Simulation summary

C_B–H_ad complex in free-standing monolayer h-BN; r²SCAN+rVV10 + spin-orbit coupling (remark: one charge is never the lowest in HSE06 (negative U); such values missed their lab check); (+/0) donor level above the valence band: -1.00 eV; charge-state transition energy E(+1/0) on the absolute vacuum scale: -7.04 eV
Sb replacing one Sn atom in isolated 1L puckered SnSe; dielectric-dependent range-separated hybrid r²SCAN (remark: the defect holds the carrier little better than the perfect sheet does; the same atoms are lower as another defect; an unsure charge correction; such values missed their lab check); (−/2−) double acceptor level above the valence band: 2.24 eV; (−/2−) double acceptor level below the conduction band: -0.05 eV; charge-state transition energy E(-1/-2) on the absolute vacuum scale: -2.84 eV
niobium occupying one molybdenum site in a single layer of 2H-MoS2 in vacuum with both in-plane lattice constants expanded by 2%; r²SCAN+rVV10 + spin-orbit coupling (remark: such values missed their lab check); (+/0) donor level above the valence band: -0.28 eV; (+/0) donor level below the conduction band: 1.57 eV; charge-state transition energy E(+1/0) on the absolute vacuum scale: -6.29 eV; (0/−) acceptor level above the valence band: 0.48 eV; (0/−) acceptor level below the conduction band: 0.81 eV; charge-state transition energy E(0/-1) on the absolute vacuum scale: -5.53 eV
beta-Si3N4 (space group P63/m), interstitial Si, in its lowest form at each charge; r2SCAN (remark: the spin is unsure; not checked against measurements); (+/0) donor level above the valence band: 2.97 eV; linear pressure coefficient of ε(+1/0) − E_VBM: 7 meV/GPa; pressure derivative of the (+1/0) level depth below the conduction-band minimum: 8 meV/GPa